DFT results

Task: estimate the HSE06 result for TlCrO2Cl2 (Pmm2) (spins ferromagnetic).
Answer: computed band gap 2.6 eV

Task: estimate the HSE06 result for monoclinic GaIn3PAs3 (Cm, #8).
Answer: computed band gap 0.7 eV

Task: estimate the r²SCAN+SOC result for monoclinic AuAg2Sb4 (C2/m, #12) (+0.5% biaxial strain in the (001) plane).
Answer: computed band gap 0.0 eV

Q: What does HSE06 give for WNb2Cr2N5 (Imm2)?
A: The computed band gap is 0.0 eV.

Q: What does HSE06 give for tetragonal Ni11Hf9 (I4/m, #87)?
A: The computed band gap is 0.0 eV.

Measurements on unstrained TaB2 (P6/mmm) find a band gap of 0 eV (metallic, no gap).
Task: estimate the rev-vdW-DF2 result for AlB2-type TaB2 (P6/mmm, #191) (on the lattice of MoB2).
Answer: computed band gap 0.0 eV

Task: estimate the r²SCAN result for monoclinic Ir2PtCoGe2Si6 (Pm, #6) (-1% biaxial strain in the (001) plane).
Answer: computed band gap 0.0 eV

Q: What does r²SCAN give for 1:2 ordered perovskite Ta2MgBa3O9 (at 6 GPa)?
A: The computed band gap is 3.9 eV.

Task: estimate the evGW0@PBEsol result for Ba3SSe2 (P-3m1) (-1% biaxial strain in the (11-20) plane).
Answer: computed band gap 3.4 eV

Experimentally, unstrained Ta2Si (I4/mcm) has a band gap of 0 eV (metallic, no gap).
Task: estimate the HSE06 result for tetragonal Ta2Si (I4/mcm, #140) (-0.8% uniaxial strain along [100]).
Answer: computed band gap 0.0 eV

Task: estimate the PBEsol+DMFT result for rhombohedral Pd9La2Sr (R-3m, #166).
Answer: computed band gap 0.0 eV

Task: estimate the HSE06+D3(BJ) result for trigonal Sn3CuAg8 (P3m1, #156).
Answer: computed band gap 0.0 eV

Task: estimate the r²SCAN0 result for Sr3Mg2P4 (C2/m) (+2% biaxial strain in the (100) plane) (remark: doubtful).
Answer: computed band gap 1.4 eV

Task: estimate the rev-vdW-DF2 result for HfPt2Se6 (C2/m) (on the lattice of TiPt2Se6).
Answer: computed band gap 0.0 eV

Task: estimate the r²SCAN result for tetragonal GaFeCr2N (P4/mmm, #123) (+1.2% biaxial strain in the (001) plane).
Answer: computed band gap 0.0 eV

Task: estimate the PBEsol result for rhombohedral H2TaNbO6 (R3, #146).
Answer: computed band gap 2.3 eV

Task: estimate the TPSS result for D1a Ni4W (+3% biaxial strain in the (110) plane).
Answer: computed band gap 0.0 eV

Task: estimate the LDA (VWN) result for CoNiW2P4 (P-3m1) (at 1.5 GPa).
Answer: computed band gap 0.0 eV

Task: estimate the AM05+SOC result for tetragonal Ga5NiTaTi (P4/mmm, #123).
Answer: computed band gap 0.0 eV

Task: estimate the GW (G₀W₀@r²SCAN) result for orthorhombic MgSO (Imm2, #44).
Answer: computed band gap 2.6 eV

Q: What does DD-RSH-CAM give for monoclinic Cl (P2_1/c, #14)?
A: The computed band gap is 5.2 eV.

In experiments on unstrained Tl3AsSe3 (R3m), the band gap is 1.3 eV.
Task: estimate the HSE06@PBE result for rhombohedral Tl3AsSe3 (R3m, #160) (+0.75% uniaxial strain along [1-100]).
Answer: computed band gap 0.7 eV

Task: estimate the v2-sregTM result for orthorhombic Ag2Cd3Pd4 (Immm, #71).
Answer: computed band gap 0.0 eV

Task: estimate the LDA result for orthorhombic Ni2Pt3CoSi3 (Imm2, #44) (+1% uniaxial strain along [001]).
Answer: computed band gap 0.0 eV

Q: What does r²SCAN give for hexagonal SnAl3IrY3Ge (P-6, #174)?
A: The computed band gap is 0.0 eV.

In the lab, unstrained AlAs (F-43m) shows a band gap of 2.2 eV (298 K).
Q: What does GW (G₀W₀@PBE) give for cubic AlAs (-3% biaxial strain in the (001) plane)?
A: The computed band gap is 1.8 eV.

Task: estimate the PBEsol result for ZnAl2O4 spinel (Fd-3m) (+1% uniaxial strain along [110]).
Answer: computed band gap 3.9 eV

Task: estimate the SOGGA result for triclinic C10Br22 (P-1, #2) (remark: doubtful: the cells may differ in a second way, such as a distortion that only some of them made, so their differences needn't come from the stated change).
Answer: computed band gap 0.0 eV

Task: estimate the HISS result for cubic Cu3P (Pm-3m, #221).
Answer: computed band gap 1.6 eV

Task: estimate the HISS result for triclinic C4H6N4O3Se2 (P-1, #2) (-0.8% biaxial strain in the (100) plane).
Answer: computed band gap 4.6 eV

Q: What does HSE06 give for monoclinic Cd2Na2RbCsO4 (C2, #5) (+2.4% biaxial strain in the (001) plane, other dimensions held)?
A: The computed band gap is 2.5 eV.

Task: estimate the HSE06 result for monoclinic CdLi4N2 (C2/m, #12) (+2.4% biaxial strain in the (0001) plane).
Answer: computed band gap 1.6 eV